Computed values

- strontium gallate (SrGa₂O₄) [Fd3̄m]: r²SCAN ΔH_f -2.23 eV per atom
- TaIrCoNi [I4̄m2]: r²SCAN ΔH_f -0.32 eV per atom